DFT results

| Compound | Space group | Case | Functional | Result |
|---|---|---|---|---|
| Au4ZnHgGe2S8 | Pm | - | PET-OMAD-S (machine-learned potential) | energy of formation -0.18 eV/atom |
| Fe3PtPdNi11 | Pmm2 | aluminum replacing iron (Al_Fe) (site 1 of 3), substitution level 1/6 | r²SCAN | density of states within about 0.4 eV of the Fermi level 0.787 states/eV per atom; spin polarisation near the Fermi level -62.46 %; net spin moment of the cell 32.02 μB; largest spin moment on one atom 3.259 μB |
| alpha-PbO2-type CaCl2 | - | scandium replacing calcium (Sc_Ca), substitution level 1/8 | LDA | net spin moment of the cell 1 μB; largest spin moment on one atom 0.784 μB |
| Ca2Ni | Cmcm | - | HSE06 | density of states within about 0.2 eV of the Fermi level 0.507 states/eV per atom |
| CePd2Si2 | - | slab cut parallel to the (100) plane, roughly 8 angstroms thick | r²SCAN | density of states within about 0.2 eV of the Fermi level 0.733 states/eV per atom; spin polarisation near the Fermi level 19.05 %; largest spin moment on one atom 1.026 μB |
| hR24-WB3 | - | (10-10) face, 6.0 Å slab | r2SCAN+SOC | surface energy 3.66 J/m2 |
| MgCd2Zn4S7 | Cm | neutral vacancy on the sulfur sublattice (V_S) (site 6 of 7), 28 atoms per supercell | HSE06 | computed widest gap near the Fermi level 2.383 eV; computed gap between filled and empty levels 2.383 eV |
| InSnSe3 | P-1 | - | PBEsol | energy of formation -0.39 eV/atom |